At the r2SCAN meta-GGA level, Hf6GaSb [Pm-3, #200] shows a net spin moment of 0.00 μ_B/atom.
At the r2SCAN+rVV10 level, ZrTaV2Se6 [P21] shows a net spin moment of 0.00 μ_B/atom.
At the r2SCAN meta-GGA level, CaBi2ZrS6 [Fdd2, #43] shows a mean atomic volume of 27.0 Å3/atom.
According to r2SCAN+rVV10, Zn2OTe [P2_1, #4] has a mean atomic volume of 20.4 Å3/atom.
According to r2SCAN meta-GGA, Ru5B2 [P6_3/mmc, #194] has a heat of formation of -0.12 eV per atom.
At the r2SCAN+U+rVV10 level, BiNi2TiO6 [Pnma, #62] shows a net spin moment of 0.00 μ_B/atom.
At the r2SCAN meta-GGA level, TaFe3 [Cmcm] shows a net spin moment of 1.41 μ_B/atom.
According to r2SCAN+D4, hexagonal Bi2Ge2Te5 has a shear modulus of 23 GPa and a modulus of elasticity of 55 GPa.
At the r2SCAN meta-GGA level, Cs3Mn3GaAsF9 [C222, #21] shows a theoretical density of 5.07 g cm⁻³ and an E_coh of 4.08 eV per atom.
At the HSEsol level, Cs3W2Br9 [P63/mmc] shows a heat of formation of -1.18 eV per atom.
At the r2SCAN+U level, double perovskite Sr2FeOsO6 shows a Js of 0.00 T.
At the r2SCAN+rVV10 level, V2MoSe6 [C2/m, #12] shows a net spin moment of 0.00 μ_B/atom.